Calculated properties

With PBEsol, we obtain for Ta3Nb3W4Mo2 (space group I4/mmm, #139) a formation energy of -0.1 eV per atom.